DFT results

As4Ga2Sr3 in C2/c, No. 15
functional: r2SCAN+rVV10
K0: 50 GPa

As3Ga4P in P-43m, No. 215
functional: DFT-r2SCAN
K0: 76 GPa

cuspidine-type Al2Nd4O9
functional: r2SCAN+rVV10
K0: 129 GPa

TmTa2B6 in P6/mmm
functional: DFT-r2SCAN
K0: 268 GPa

O8Rb2V3 in P4bm, No. 100
functional: r2SCAN+U
K0: 42 GPa

W2AlSi3 in P4mm
functional: DFT-PBEsol
K0: 215 GPa

Ca3F2Sn in Pnma, No. 62
functional: DFT-r2SCAN
K0: 46 GPa

N6Sc5Ti in C2/m, No. 12
functional: DFT-r2SCAN
K0: 227 GPa

SrNiAl4 in Pmma
functional: DFT-r2SCAN
K0: 59 GPa

SSeTb2 in R-3m, No. 166
functional: DFT-r2SCAN
K0: 92 GPa

Hf5Bi4 in I4/m
functional: DFT-r2SCAN
K0: 58 GPa

O7Si2Ti2 in C2/m, No. 12
functional: DFT-r2SCAN
K0: 175 GPa

CaF4Sn in P4/mmm, No. 123
functional: DFT-r2SCAN
K0: 83 GPa

AlS4Y5 in I4/m, No. 87
functional: DFT-r2SCAN
K0: 82 GPa

Be3Fe in Pm-3m, No. 221
functional: DFT-r2SCAN
K0: 154 GPa

Ge4Hf3Sc2 in Pnma, No. 62
functional: DFT-r2SCAN
K0: 114 GPa

strontianite (SrCO3) in Pnma
functional: DFT-r2SCAN
K0: 65 GPa
experiment: bulk modulus 59 GPa (strontianite (aragonite type), single crystal, 298 K, adiabatic, aggregate from single-crystal stiffnesses, Brillouin spectroscopy)

Al4CN3Ti8 in P-3m1, No. 164
functional: r2SCAN+rVV10
K0: 165 GPa

Cu4Ga4Ti3 in Immm, No. 71
functional: DFT-r2SCAN
K0: 134 GPa

I2S2V in P-1, No. 2
functional: r2SCAN+rVV10
K0: 20 GPa

S4SbSc5 in Immm, No. 71
functional: DFT-r2SCAN
K0: 95 GPa

Mo2O11TeZn3 in C2/m, No. 12
functional: r2SCAN+U
K0: 98 GPa

monoclinic Cr3Se4 in C2/m
functional: DFT-r2SCAN
K0: 70 GPa

O6SbTiY in P312, No. 149
functional: DFT-r2SCAN
K0: 162 GPa